{"compound": "eta2-AlCu", "space_group": "No. 12", "system": "dilute Ca dopant", "method": "DFT-r2SCAN", "remark": "it replaces Al; with a chemical potential of -0.26 eV for the replaced atom", "heat of solution from its element [eV]": 0.62}
{"compound": "η-Mn3N2", "system": "dilute Si dopant", "method": "DFT-r2SCAN", "remark": "it replaces Mn; with a chemical potential of -0.29 eV for the replaced atom", "heat of solution from its element [eV]": 0.74}
{"compound": "D019 Co3W", "space_group": "No. 194", "system": "dilute Sn dopant", "method": "DFT-r2SCAN", "remark": "it replaces W; with a chemical potential of 0.0 eV for the replaced atom", "heat of solution from its element [eV]": 1.05}
{"compound": "Cr3Nb3N", "space_group": "No. 227", "system": "dilute As dopant", "method": "DFT-r2SCAN", "remark": "it replaces Cr; with a chemical potential of 0.0 eV for the replaced atom", "heat of solution from its element [eV]": -1.68}
{"compound": "Mn23C6", "space_group": "Fm-3m", "system": "dilute O solute on C's site", "method": "DFT-r2SCAN", "remark": "with a chemical potential of -0.08 eV for the replaced atom", "heat of solution from its element [eV]": -1.14}
{"compound": "Nb3Al2C", "space_group": "P4132", "system": "dilute Pd solute", "method": "DFT-r2SCAN", "remark": "it replaces Al; with a chemical potential of -0.69 eV for the replaced atom", "heat of solution from its element [eV]": -1.14}
{"compound": "C49 ZrSi2", "system": "dilute Ni dopant", "method": "DFT-r2SCAN", "remark": "it replaces Si; with a chemical potential of -0.01 eV for the replaced atom", "heat of solution from its element [eV]": 0.05}
{"compound": "FeWB", "space_group": "No. 62", "system": "dilute Rh dopant", "method": "DFT-r2SCAN", "remark": "it replaces Fe; with a chemical potential of 0.0 eV for the replaced atom", "heat of solution from its element [eV]": 0.49}